Simulation summary

crystal & system & theory & remark & E(singlet) − E(triplet) [eV] \\
\hline
gaseous MoMeF2⁺ & triplet, cation of: difluoro(methyl)molybdenum & PBE0-D3(BJ)//ωB97X-D3(BJ) & the singlet is spin-contaminated, so the true gap is probably about twice this & 0.35 \\
gaseous Rh(MeCp)2⁻ & triplet, anion of: bis(methylcyclopentadienyl)rhodium & PBE0-D3(BJ)//ωB97X-D3(BJ) & a ground state's spin is unsure & 0.06 \\
gaseous MoClBr3 & name: tribromochloromolybdenum & ωB97M-V//ωB97X-D3(BJ) & the singlet is spin-contaminated, so the true gap is probably about twice this & 0.32 \\
gaseous ZrBr2 & name: zirconium dibromide & PBE0-D3(BJ)//ωB97X-D3(BJ) & the singlet is spin-contaminated, so the true gap is probably about twice this & 0.17 \\
gaseous Ni(NH2)⁺ & triplet, cation of: amidonickel & ωB97M-V//ωB97X-D3(BJ) & the singlet is spin-contaminated, so the true gap is probably about twice this & 0.24 \\
gaseous Ta(OEt) & name: ethoxotantalum & ωB97M-V//ωB97X-D3(BJ) & the singlet is spin-contaminated, so the true gap is probably about twice this & 0.37 \\
gaseous CrOCl⁺ & triplet, cation of: chlorooxochromium & ωB97M-V//ωB97X-D3(BJ) & the singlet is spin-contaminated, so the true gap is probably about twice this; a ground state's spin is unsure & 0.51 \\
gaseous TaClBr⁺ & triplet, cation of: bromochlorotantalum & B2GP-PLYP-D3(BJ)//ωB97X-D3(BJ) & the singlet is spin-contaminated, so the true gap is probably about twice this & 0.18 \\
gaseous Nb(NH2)3 & name: triamidoniobium & B2GP-PLYP-D3(BJ)//ωB97X-D3(BJ) & the singlet is spin-contaminated, so the true gap may differ much & 0.21 \\
gaseous WCl4(OH)⁻ & triplet, anion of: tetrachloro(hydroxo)tungsten & r2SCAN-D4//ωB97X-D3(BJ) & the singlet is spin-contaminated, so the true gap is probably about twice this & 0.35 \\
gaseous Ta(OH) & name: hydroxotantalum & r2SCAN-D4//ωB97X-D3(BJ) & the singlet is spin-contaminated, so the true gap is probably about twice this & 0.02 \\
gaseous RuOF3⁺ & triplet, cation of: trifluorooxoruthenium & B2GP-PLYP-D3(BJ)//ωB97X-D3(BJ) & the singlet is spin-contaminated, so the true gap is probably about twice this & 0.17 \\